First-principles data

EuBi2O4Cl [P4/mmm] / DFT (PBE) / formation energy -1.8 eV/atom
Fe2H [P-4m2, #115] / DFT (r2SCAN) / formation energy 0.1 eV/atom
sodium cuprate(III) (NaCuO2) [C2/m, #12] / DFT (r2SCAN) / density 4.32 g/cm³ / cohesive energy 3.82 eV/atom
Hf2BaRaO6 [P4/mmm, #123] / DFT (r2SCAN) / computed band gap 4.2 eV
CoLi3Br2Cl3 [C2/m, #12] / r2SCAN+rVV10 / volume 19 Å³/atom
Y2IrGe6 [Amm2] / DFT (r2SCAN) / volume 20 Å³/atom
ZrNa2S3 [Imm2, #44] / DFT (r2SCAN) / density 3.06 g/cm³ / cohesive energy 4.45 eV/atom
Ag3Cs3C16Cl6 [Pm, #6] / r2SCAN+rVV10 / shear modulus 37 GPa / Young's modulus 92 GPa